Computed values

Q: What does r2SCAN molecular dynamics give for the recoil ejection of F from the surface of AlN(0001) with three F for every four top Al atoms (outermost F atom with 1 F-Al bond to the surface, 8.022 eV recoil along the outward surface normal, 1.00 nm² cell, 0 K, single trajectory) (remark: the fragment may still share charge with the slab where its flight was stopped)?
A: The magnetic moment within the F's atomic spheres (at 6.18 fs) is 0.00 μB, the magnetic moment within the F's atomic spheres (at 13.32 fs) is 0.00 μB, the magnetic moment within the F's atomic spheres (at 20.29 fs) is 0.00 μB, the magnetic moment within the F's atomic spheres (at 30.09 fs) is 0.00 μB and the magnetic moment within the F's atomic spheres (at 41.41 fs) is 0.37 μB.

Q: What does r2SCAN molecular dynamics give for the recoil ejection of F from the surface of fluorinated In₂O₃(111) (bixbyite) with 3.4 μ-F per nm² (individual trajectory of fluorine recoiling perpendicularly outward from 0.32 Å below the slab's highest atom, initial kinetic energy 6.236 eV, 3 F–In bonds to the surface, 0 K, 1.78 nm² cell)?
A: The magnetic moment within the F's atomic spheres (at 6.89 fs) is 0.00 μB, the magnetic moment within the F's atomic spheres (at 14.51 fs) is 0.00 μB, the magnetic moment within the F's atomic spheres (at 21.87 fs) is 0.00 μB, the magnetic moment within the F's atomic spheres (at 32.48 fs) is 0.00 μB, the magnetic moment within the F's atomic spheres (at 45.39 fs) is 0.39 μB and the magnetic moment within the F's atomic spheres (at 57.8 fs) is 0.44 μB.